Calculated properties

r2SCAN+rVV10 predicts that Te2O3F2 (P-1) has a formation energy of -1.57 eV atom⁻¹.